DFT results

Calculations on Pd2Au2Zn intermetallic (I4/mmm) with r2SCAN (remark: metallic, and in good metals electrons carry most of the heat) yield an electronic heat conductivity λe at room temperature by the Wiedemann–Franz–Lorenz law of 230 W/mK, a Pugh's ratio B/G of 3.88, a longitudinal wave speed cL of 3.88 km s⁻¹, a vt of 1.70 km s⁻¹, a Debye velocity of 1.92 km s⁻¹, a Debye temperature of 229 K and a lower limit of lattice thermal conductivity of 0.65 W/mK.
With r2SCAN, we obtain for Cs3HSe2O8 phase III an average Bader volume of Cs of 35.4 Å³, an average Bader volume of H of 1.2 Å³, an average Bader volume of Se of 8.6 Å³ and an average Bader volume of O of 18.2 Å³.